Within GGA-PBEsol, Fe on Al's site in B2 NiAl in Pm-3m (remark: not checked against measurements) is found to have a ΔE^f (hydrostatic, ΔV/V<sub>0</sub> = -1.5%) of -22 meV, a ΔE^f (hydrostatic, ΔV/V<sub>0</sub> = +1.5%) of 21 meV, a formation energy shift under -2% in-plane biaxial strain on (001) of -46 meV, a formation energy shift under +2% in-plane biaxial strain on (001) of 0 meV, a formation energy change ΔE<sub>form</sub> (uniaxial stress ∥ [100], -1% strain) of -5 meV and a formation energy change ΔE<sub>form</sub> (uniaxial stress ∥ [100], +1% strain) of 1 meV.
The reaction O-[C3H9Si]* + Ru(EtCp)(dmpd) → O-Ru(EtCp)* + [C3H9Si]dmpd (Ru(EtCp)(dmpd) = (2,4-dimethylpentadienyl)(ethylcyclopentadienyl)ruthenium) at a full inhibitor layer of (dimethylamino)trimethylsilane (bound by SiMe3(NMe2) + H* → SiC3H9* + C2H7N; 0.7 per nm²) on methylated amorphous SiO2 (a model of SiOCH), with 2.8 Si-CH3 and 1.4 OH per nm² (1.45 nm² cell) was studied in HSE06-D3(BJ)//r2SCAN+rVV10 (remark: not checked against measurements; one patch of a glass that a learned potential made; the slab may have a lower form), where its ΔE‡ relative to the separated reactants equals 2.68 eV, its activation barrier from the adsorbed state equals 3.46 eV, its reaction energy from the separated reactants to the adsorbed products equals 1.33 eV and its ΔE<sub>rxn</sub> (separated reactants → separated products) equals 2.85 eV.
WCl<sub>5</sub> on the hydroxylated (-111) facet of monoclinic-phase HfO<sub>2</sub> bearing both terminal (2.3 nm⁻²) and bridging (2.3 nm⁻²) OH (molecularly adsorbed at 0.76 per nm²) was studied in r2SCAN+rVV10 (remark: at best metastable, as a reacted form is lower in r2SCAN+rVV10; a bond of the surface opens), where its net QTAIM charge of the adsorbate equals -0.43 e, its ΔE<sub>vac</sub> on adsorption equals 1.03 eV and its adsorbate magnetic moment, Hirshfeld spin analysis, magnitude equals 1.02 μ_B.
Within PBEsol ΔSCF on r2SCAN+rVV10 geometries, an O atom (in C6MoO6; bonded to C; 2.2 Å above the adsorbate-free surface's top heavy atom; one of 4 alike) of reacted Mo(CO)6 (turned into C6H2MoNO6 (with NH2 from the slab, on Si)) on amorphous Si<sub>3</sub>N<sub>4</sub> surface with 4.3 NH<sub>2</sub> and 4.3 NH groups per nm² (adsorbed at a surface density of 0.86 × 10¹⁴ per cm²) (remark: not checked against measurements; one small patch, and a learned potential made the glass; the surface is metastable, as it has a lower form; other products may be lower) is found to have a core-level O 1s binding-energy shift (relative to O bonded to C in gaseous hexacarbonylmolybdenum) of -2.55 eV.
A Cl atom (in BCl2; bonded to B) of reacted BCl3 (split into BCl2 (on Al and N) and Cl (on Al)) on bare AlN(10-10) (coverage 1.08 per nm²) was studied in HSE06 ΔSCF on r2SCAN+rVV10 geometries (remark: not checked against measurements; other products may be lower), where its Cl 2p3/2 core-electron binding energy shift (ΔCEBE) relative to Cl bound to B in an isolated BCl<sub>3</sub> molecule equals -0.64 eV.
the isolated neutral Si–Br diatomic system (head-on impact, CM-frame energies, lowest electronic state obtained) was studied in scalar-relativistic PBE0 (remark: not checked against measurements), where its classical turning point at 1 eV equals 1.677 angstrom, its classical turning point at 3 eV equals 1.614 angstrom, its classical turning point at 10 eV equals 1.470 angstrom, its classical turning point at 30 eV equals 1.267 angstrom, its classical turning point at 100 eV equals 0.979 angstrom and its classical turning point at 300 eV equals 0.722 angstrom.
Ga-substituted polar orthorhombic Hf<sub>0.5</sub>Zr<sub>0.5</sub>O<sub>2</sub> with Ga on 6.25% of cation sites and 1.56% of the O sites vacant to compensate it (Hf<sub>15</sub>Zr<sub>15</sub>Ga<sub>2</sub>O<sub>63</sub> SQS supercell, one configuration, matched to the polar phase's (001) plane at -2% biaxial strain, own lowest-energy orientation) was studied in r2SCAN+rVV10, where its V per cation equals 33.30 Å^3 and its average in-plane normal stress, (σ<sub>1</sub> + σ<sub>2</sub>)/2, tension positive equals -0.6 GPa.
the gas-phase reaction GeH(NMe2)3 → Ge(NMe2)3 + H was studied in ωB97M-V//PBE0-D3(BJ), where its BDE at 298 K equals 335.5 kJ mol⁻¹, its free energy change ΔG for the reaction at 298 K, 1 bar equals 301 kJ mol⁻¹, its free energy change ΔG for the reaction at 500 K, 1 bar equals 276 kJ mol⁻¹ and its free energy change ΔG for the reaction at 700 K, 1 bar equals 251 kJ mol⁻¹.